Calculated properties

PBEsol gives Ga2AlP2As in I-4m2, no. 119 a hole mass (harmonic mean over directions) of 0.217 m_e, a shear modulus (Hill average) of 47.24 GPa, a Young's modulus (Hill average) of 118.5 GPa, an elastic constant C11 of 153.0 GPa and an elastic constant C12 of 30.33 GPa.
LAK gives GaInBP3 in P3m1, no. 156 a hole mass (harmonic mean over directions) of 0.298 m_e.